First-principles data

## amorphous InGaZnO4 with a low mass density of 5.53 g cm⁻³, Ga atom (bonded to 4 O; 2.45 Å from the defect) at two interstitial H from a split H2 (charge 0; as one H on metal and a hydroxyl; the metals nearest to either H are Zn at 1.7 Å, Zn at 1.7 Å, Zn at 2.3 Å, Ga at 2.4 Å and Ga at 2.6 Å)
r²SCAN results
remark: not checked against measurements; a learned potential made the glass; with the core hole its sign may differ
initial-state Ga 1s binding-energy shift (relative to its element's mean in the defect-free film): -0.34 eV
initial-state Ga 1s binding-energy shift (relative to the same atom without the defect): 0.34 eV

## amorphous In-Ga oxide (In:Ga = 1:5), Ga atom (bonded to 4 O; 3.62 Å from the defect) at an O vacancy holding two H (charge 0; as two H on metals; the missing O was bonded to 3 Ga; nearest metals Ga at 1.9 Å, Ga at 1.9 Å, Ga at 2.1 Å, Ga at 3.1 Å and Ga at 3.6 Å)
r²SCAN results
remark: not checked against measurements; a learned potential made the glass; with the core hole its sign may differ
initial-state Ga 1s binding-energy shift (relative to its element's mean in the defect-free film): 0.13 eV
initial-state Ga 1s binding-energy shift (relative to the same atom without the defect): -0.02 eV

## amorphous Ga-Zn oxide (Ga:Zn = 1:2), Ga atom (bonded to 4 O; 3.13 Å from the defect) at interstitial H (charge -1; as H on metal; nearest metals Zn at 1.7 Å, Zn at 1.7 Å, Zn at 2.6 Å, Ga at 2.7 Å and Zn at 2.7 Å)
r²SCAN results
remark: not checked against measurements; a learned potential made the glass; usually not the lowest form at this charge; without the cell's charged background, about 0.2 eV higher per unit of positive charge; with the core hole its sign may differ
initial-state Ga 1s binding-energy shift (relative to its element's mean in the defect-free film): 0.36 eV
initial-state Ga 1s binding-energy shift (relative to the same atom without the defect): -0.12 eV

## amorphous mixed oxide of indium, gallium and zinc in the atomic proportions 1:4:1, Ga atom (bonded to 5 O; to 4 O without the defect; 2.39 Å from the defect) at an O vacancy holding two H (charge +2; as one H on metal and a hydroxyl; the missing O was bonded to 2 Ga and 1 Zn; nearest metals Ga at 1.8 Å, Ga at 1.9 Å, Zn at 2.6 Å, Ga at 2.9 Å and Ga at 3.7 Å)
r²SCAN results
remark: not checked against measurements; a learned potential made the glass; without the cell's charged background, about 0.2 eV higher per unit of positive charge; with the core hole its sign may differ
initial-state Ga 1s binding-energy shift (relative to its element's mean in the defect-free film): 0.46 eV
initial-state Ga 1s binding-energy shift (relative to the same atom without the defect): 0.21 eV

## amorphous Ga2O3, Ga atom (bonded to 5 O; 3.87 Å from the defect) at an O vacancy (charge 0; the missing O was bonded to 3 Ga; nearest metals Ga at 1.4 Å, Ga at 1.5 Å, Ga at 2.8 Å, Ga at 3.2 Å and Ga at 3.3 Å)
r²SCAN results
remark: not checked against measurements; a learned potential made the glass; with the core hole its sign may differ
initial-state Ga 1s binding-energy shift (relative to its element's mean in the defect-free film): -0.41 eV
initial-state Ga 1s binding-energy shift (relative to the same atom without the defect): 0.01 eV

## amorphous mixed oxide of indium, gallium and zinc in the atomic proportions 2:1:3, Ga atom (bonded to 4 O; to 5 O without the defect; 2.15 Å from the defect) at an O vacancy (charge 0; the missing O was bonded to 2 In, 1 Ga and 1 Zn; nearest metals In at 1.7 Å, Zn at 1.9 Å, Ga at 2.1 Å, In at 2.7 Å and Zn at 3.7 Å)
r²SCAN results
remark: not checked against measurements; a learned potential made the glass; with the core hole its sign may differ
initial-state Ga 1s binding-energy shift (relative to its element's mean in the defect-free film): 0.50 eV
initial-state Ga 1s binding-energy shift (relative to the same atom without the defect): 0.39 eV

## amorphous In-Ga-Zn oxide (In:Ga:Zn = 1:3:6), Ga atom (with a share of the trapped electrons; neighbours O at 1.86, 1.87 and 1.88 Å; nearest metal Zn at 2.58 Å; 1.71 Å from the defect) at an O vacancy with one H 2.9 Å away (charge -1; as H on metal; the missing O was bonded to 1 Ga and 3 Zn; the metals nearest to the vacant site are Zn at 1.7 Å, Ga at 1.7 Å, Zn at 1.7 Å, Zn at 2.6 Å and Zn at 2.9 Å)
r²SCAN results
remark: not checked against measurements; a learned potential made the glass; metals trap two of the electrons, and in HSE06 such forms are almost never as stable as charge +1; without the cell's charged background, about 0.2 eV higher per unit of positive charge; with the core hole its sign may differ
initial-state Ga 1s binding-energy shift (relative to its element's mean in the defect-free film): -0.15 eV
initial-state Ga 1s binding-energy shift (relative to the same atom without the defect): 0.04 eV

## amorphous mixed oxide of indium, gallium and zinc in the atomic proportions 2:3:1, Ga atom (bonded to 5 O; 3.62 Å from the defect) at an O vacancy holding one H (charge -1; as H on metal; the missing O was bonded to 1 In, 2 Ga and 1 Zn; nearest metals In at 1.6 Å, Ga at 2.0 Å, Ga at 2.1 Å, Zn at 2.7 Å and Ga at 3.5 Å)
r²SCAN results
remark: not checked against measurements; a learned potential made the glass; it may ionize in a larger cell; metals trap two of the electrons, and in HSE06 such forms are almost never as stable as charge +1; without the cell's charged background, about 0.2 eV higher per unit of positive charge; with the core hole its sign may differ
initial-state Ga 1s binding-energy shift (relative to its element's mean in the defect-free film): -0.19 eV
initial-state Ga 1s binding-energy shift (relative to the same atom without the defect): 0.13 eV

## amorphous In-Ga oxide (In:Ga = 1:1), Ga atom (bonded to 4 O; 2.40 Å from the defect) at interstitial H (charge -1; as a hydroxyl; nearest metals Ga at 2.4 Å, Ga at 2.6 Å, Ga at 2.6 Å, In at 2.7 Å and In at 3.4 Å)
r²SCAN results
remark: not checked against measurements; a learned potential made the glass; metals trap two of the electrons, and in HSE06 such forms are almost never as stable as charge +1; without the cell's charged background, about 0.2 eV higher per unit of positive charge; with the core hole its sign may differ
initial-state Ga 1s binding-energy shift (relative to its element's mean in the defect-free film): 0.15 eV
initial-state Ga 1s binding-energy shift (relative to the same atom without the defect): 0.13 eV

## amorphous oxide of In and Ga in the atomic ratio 2:1, Ga atom (bonded to 5 O; 3.97 Å from the defect) at an O vacancy holding one H (charge +1; as H on metal; the missing O was bonded to 2 In and 2 Ga; nearest metals Ga at 1.8 Å, In at 2.2 Å, Ga at 2.3 Å, In at 2.4 Å and Ga at 3.4 Å)
r²SCAN results
remark: not checked against measurements; a learned potential made the glass; the structure isn't a minimum in HSE06; without the cell's charged background, about 0.2 eV higher per unit of positive charge; with the core hole its sign may differ
initial-state Ga 1s binding-energy shift (relative to its element's mean in the defect-free film): -0.17 eV
initial-state Ga 1s binding-energy shift (relative to the same atom without the defect): -0.04 eV

## amorphous oxide of In and Ga in the atomic ratio 1:2, Ga atom (bonded to 4 O and 1 H; to 5 O without the defect; 1.74 Å from the defect) at an O vacancy holding one H (charge +1; as H on metal; the missing O was bonded to 3 Ga; nearest metals Ga at 1.7 Å, Ga at 1.9 Å, Ga at 2.2 Å, In at 3.2 Å and Ga at 3.7 Å)
r²SCAN results
remark: not checked against measurements; a learned potential made the glass; includes a lasting rearrangement of the glass; without the cell's charged background, about 0.2 eV higher per unit of positive charge; with the core hole its sign may differ
initial-state Ga 1s binding-energy shift (relative to its element's mean in the defect-free film): 0.64 eV
initial-state Ga 1s binding-energy shift (relative to the same atom without the defect): 0.55 eV

## amorphous mixed oxide of indium, gallium and zinc in the atomic proportions 1:2:1, Ga atom (bonded to 4 O; 3.04 Å from the defect) at an O vacancy holding one H (charge +1; as H on metal; the missing O was bonded to 1 In and 2 Ga; nearest metals Ga at 1.7 Å, In at 2.7 Å, Ga at 2.9 Å, Ga at 3.0 Å and Zn at 3.1 Å)
r²SCAN results
remark: not checked against measurements; a learned potential made the glass; without the cell's charged background, about 0.2 eV higher per unit of positive charge; with the core hole its sign may differ
initial-state Ga 1s binding-energy shift (relative to its element's mean in the defect-free film): 0.01 eV
initial-state Ga 1s binding-energy shift (relative to the same atom without the defect): -0.12 eV

## amorphous oxide of Ga and Zn in the atomic ratio 5:1, Ga atom (bonded to 4 O; 2.83 Å from the defect) at interstitial H (charge -1; as H on metal; nearest metals Ga at 1.6 Å, Ga at 2.6 Å, Ga at 2.7 Å, Ga at 2.8 Å and Zn at 2.9 Å)
r²SCAN results
remark: not checked against measurements; a learned potential made the glass; usually not the lowest form at this charge; without the cell's charged background, about 0.2 eV higher per unit of positive charge; with the core hole its sign may differ
initial-state Ga 1s binding-energy shift (relative to its element's mean in the defect-free film): -0.09 eV
initial-state Ga 1s binding-energy shift (relative to the same atom without the defect): 0.07 eV

## amorphous oxide of Ga and Zn in the atomic ratio 2:1, Ga atom (bonded to 4 O; 2.98 Å from the defect) at interstitial H (charge +1; as a hydroxyl; nearest metals Ga at 2.3 Å, Zn at 2.6 Å, Zn at 2.6 Å, Ga at 3.0 Å and Zn at 3.3 Å)
r²SCAN results
remark: not checked against measurements; a learned potential made the glass; without the cell's charged background, about 0.2 eV higher per unit of positive charge; with the core hole its sign may differ
initial-state Ga 1s binding-energy shift (relative to its element's mean in the defect-free film): 0.02 eV
initial-state Ga 1s binding-energy shift (relative to the same atom without the defect): 0.06 eV

## amorphous mixed oxide of indium, gallium and zinc in the atomic proportions 2:1:2, Ga atom (bonded to 4 O; 2.98 Å from the defect) at interstitial H (charge -1; as H on metal; nearest metals Zn at 1.7 Å, Zn at 1.8 Å, In at 3.0 Å, Ga at 3.0 Å and In at 3.2 Å)
r²SCAN results
remark: not checked against measurements; a learned potential made the glass; usually not the lowest form at this charge; without the cell's charged background, about 0.2 eV higher per unit of positive charge; with the core hole its sign may differ
initial-state Ga 1s binding-energy shift (relative to its element's mean in the defect-free film): 0.00 eV
initial-state Ga 1s binding-energy shift (relative to the same atom without the defect): 0.13 eV

## amorphous oxide of Ga and Zn in the atomic ratio 1:1, Ga atom (bonded to 4 O; to 5 O without the defect; 2.12 Å from the defect) at an O vacancy (charge +2; the missing O was bonded to 1 Ga and 3 Zn; nearest metals Ga at 2.1 Å, Zn at 2.2 Å, Zn at 2.3 Å, Zn at 2.4 Å and Zn at 3.7 Å)
r²SCAN results
remark: not checked against measurements; a learned potential made the glass; without the cell's charged background, about 0.2 eV higher per unit of positive charge; with the core hole its sign may differ
initial-state Ga 1s binding-energy shift (relative to its element's mean in the defect-free film): 0.49 eV
initial-state Ga 1s binding-energy shift (relative to the same atom without the defect): 0.78 eV

## amorphous In-Ga-Zn oxide (In:Ga:Zn = 2:1:1), Ga atom (bonded to 4 O; 3.74 Å from the defect) at an O vacancy holding one H (charge -1; as H on metal; the missing O was bonded to 1 Ga and 2 Zn; nearest metals Zn at 1.6 Å, Ga at 1.6 Å, Zn at 2.6 Å, Zn at 2.7 Å and Zn at 3.4 Å)
r²SCAN results
remark: not checked against measurements; a learned potential made the glass; it may ionize in a larger cell; metals trap two of the electrons, and in HSE06 such forms are almost never as stable as charge +1; without the cell's charged background, about 0.2 eV higher per unit of positive charge; with the core hole its sign may differ
initial-state Ga 1s binding-energy shift (relative to its element's mean in the defect-free film): -0.25 eV
initial-state Ga 1s binding-energy shift (relative to the same atom without the defect): -0.01 eV

## amorphous mixed oxide of indium, gallium and zinc in the atomic proportions 5:1:6, Ga atom (bonded to 4 O; 2.92 Å from the defect) at interstitial H (charge -1; as a hydroxyl; nearest metals Zn at 2.6 Å, In at 2.7 Å, Ga at 2.8 Å, In at 2.9 Å and In at 2.9 Å)
r²SCAN results
remark: not checked against measurements; a learned potential made the glass; it may ionize in a larger cell; metals trap two of the electrons, and in HSE06 such forms are almost never as stable as charge +1; without the cell's charged background, about 0.2 eV higher per unit of positive charge; with the core hole its sign may differ
initial-state Ga 1s binding-energy shift (relative to its element's mean in the defect-free film): 0.53 eV
initial-state Ga 1s binding-energy shift (relative to the same atom without the defect): 0.16 eV

## amorphous In-Ga-Zn oxide (In:Ga:Zn = 1:3:2), Ga atom (bonded to 4 O; to 5 O without the defect; 2.97 Å from the defect) at interstitial H (charge -1; as H on metal; nearest metals Zn at 1.7 Å, Zn at 1.7 Å, Ga at 2.6 Å, Ga at 3.0 Å and Zn at 3.6 Å)
r²SCAN results
remark: not checked against measurements; a learned potential made the glass; usually not the lowest form at this charge; without the cell's charged background, about 0.2 eV higher per unit of positive charge; with the core hole its sign may differ
initial-state Ga 1s binding-energy shift (relative to its element's mean in the defect-free film): -0.23 eV
initial-state Ga 1s binding-energy shift (relative to the same atom without the defect): 0.07 eV

## amorphous mixed oxide of indium, gallium and zinc in the atomic proportions 3:1:2, Ga atom (bonded to 4 O; 3.94 Å from the defect) at interstitial H (charge -1; as a hydroxyl; nearest metals Ga at 2.4 Å, Ga at 2.5 Å, In at 2.6 Å, In at 2.7 Å and Zn at 3.2 Å)
r²SCAN results
remark: not checked against measurements; a learned potential made the glass; it may ionize in a larger cell; metals trap two of the electrons, and in HSE06 such forms are almost never as stable as charge +1; without the cell's charged background, about 0.2 eV higher per unit of positive charge; with the core hole its sign may differ
initial-state Ga 1s binding-energy shift (relative to its element's mean in the defect-free film): -0.06 eV
initial-state Ga 1s binding-energy shift (relative to the same atom without the defect): -0.05 eV

## amorphous mixed oxide of indium, gallium and zinc in the atomic proportions 3:2:1, Ga atom (bonded to 4 O; 3.72 Å from the defect) at interstitial H (charge -1; as H on metal; nearest metals In at 1.8 Å, In at 2.2 Å, Zn at 2.8 Å, In at 3.2 Å and Ga at 3.4 Å)
r²SCAN results
remark: not checked against measurements; a learned potential made the glass; usually not the lowest form at this charge; without the cell's charged background, about 0.2 eV higher per unit of positive charge; with the core hole its sign may differ
initial-state Ga 1s binding-energy shift (relative to its element's mean in the defect-free film): -0.14 eV
initial-state Ga 1s binding-energy shift (relative to the same atom without the defect): 0.03 eV

## amorphous In-Ga-Zn oxide (In:Ga:Zn = 1:1:4), Ga atom (bonded to 4 O; 3.37 Å from the defect) at an O vacancy (charge +2; the missing O was bonded to 1 In, 1 Ga and 2 Zn; nearest metals Zn at 2.1 Å, Zn at 2.3 Å, Ga at 2.3 Å, In at 2.6 Å and Ga at 2.9 Å)
r²SCAN results
remark: not checked against measurements; a learned potential made the glass; without the cell's charged background, about 0.2 eV higher per unit of positive charge; with the core hole its sign may differ
initial-state Ga 1s binding-energy shift (relative to its element's mean in the defect-free film): 0.51 eV
initial-state Ga 1s binding-energy shift (relative to the same atom without the defect): 0.33 eV

## amorphous mixed oxide of indium, gallium and zinc in the atomic proportions 1:1:2, Ga atom (bonded to 4 O; 3.82 Å from the defect) at an O vacancy holding one H (charge +1; as H on metal; the missing O was bonded to 1 In, 1 Ga and 2 Zn; nearest metals Ga at 1.8 Å, Zn at 2.2 Å, In at 2.5 Å, Zn at 2.9 Å and Ga at 3.2 Å)
r²SCAN results
remark: not checked against measurements; a learned potential made the glass; without the cell's charged background, about 0.2 eV higher per unit of positive charge; with the core hole its sign may differ
initial-state Ga 1s binding-energy shift (relative to its element's mean in the defect-free film): -0.31 eV
initial-state Ga 1s binding-energy shift (relative to the same atom without the defect): 0.15 eV

## amorphous mixed oxide of indium, gallium and zinc in the atomic proportions 5:1:3, Ga atom (bonded to 4 O; 3.51 Å from the defect) at an O vacancy (charge 0; the missing O was bonded to 2 In and 2 Zn; nearest metals Zn at 1.6 Å, Zn at 1.7 Å, In at 2.0 Å, In at 2.3 Å and Ga at 3.3 Å)
r²SCAN results
remark: not checked against measurements; a learned potential made the glass; the structure isn't a minimum in HSE06; with the core hole its sign may differ
initial-state Ga 1s binding-energy shift (relative to its element's mean in the defect-free film): -0.07 eV
initial-state Ga 1s binding-energy shift (relative to the same atom without the defect): -0.02 eV